First-principles data

When GeH<sub>4</sub> on the bare molybdenum (110) surface (coverage 0.89 per nm², reacted: split into GeH (on Mo) and 3 × H (on Mo), 3 Ge-H bonds opened) is calculated with rev-vdW-DF2, the shortest bond from adsorbate Ge to surface Mo is 2.52 Å.